Simulation summary

When nitrogen substituting for oxygen in amorphous InGaZnO4 with a low density of 4.75 g/cm³ (oxygen site, original nearest neighbors: Ga 1.81 Å, In 2.05 Å, In 2.21 Å) is calculated with r²SCAN (remark: a learned potential made the glass; not checked against measurements, and a related check on crystals missed; the RPA puts such levels lower in energy; one site in one model; may include the glass's own relaxation), the (+1/-1) level's depth below the conduction band minimum is 1.06 eV.